Ir(111), with a quarter layer of O in fcc hollows (2×2), surface Ir atom (bonded to 9 Ir, and to Cl of the adsorbate; 1.2 Å below the adsorbate-free surface's top heavy atom; one of 2 alike) beside reacted NbCl5 (split into Cl4Nb (on Ir and O) and Cl (on Ir)), coverage 0.98 per nm²
functional: RPBE ΔSCF on r2SCAN+rVV10 geometries
remark: its lab check passed, but had no case like this; other products may be lower
Ir 4f7/2 BE (vs. E$_F$, one-point calibration to experiment): 60.63 eV
Ir 4f7/2 binding energy shift relative to the substrate peak: -0.18 eV